DFT results

formula; symmetry; method; result
monoclinic hafnium zirconium aluminum carbide Hf₃Zr₃Al₂C₂; Cm; HSE06; near-Fermi-level density of states (DOS, window half-width ≈ 0.4 eV) 0.449 states/eV per atom
AgSnBi; R-3m; optB88-vdW; near-Fermi-level density of states (DOS, window half-width ≈ 0.4 eV) 0.313 states/eV per atom
tetragonal disilicon carbide; I4̄m2; v2-sregTM; near-Fermi-level density of states (DOS, window half-width ≈ 0.4 eV) 0.136 states/eV per atom
cubic Nb-Mn-In compound NbMn₄In; F4̄3m; HSE06; "near-Fermi-level density of states (DOS, window half-width ≈ 0.4 eV) 0.161 states/eV per atom; electron spin polarization in an energy window around EF 15.45 %; max. atomic spin moment ms 4.080 Bohr magnetons"